* ruthenium(0001)/calcium oxide (001) (rock salt structure) interface: r2SCAN+rVV10 interfacial separation 2.57 Å